DFT results

[PBE] VPtNi (Imm2): density of states within about 0.2 eV of the Fermi level = 0.837 states/eV per atom, mean Fermi velocity = 3.471 10⁵ m/s
[PBEsol] Mn3Ge (Pm-3m), (111) surface, 4.1 Å film: density of states within about 0.2 eV of the Fermi level = 1.019 states/eV per atom, spin polarisation near the Fermi level = 30.17 %, largest spin moment on one atom = 0.852 μB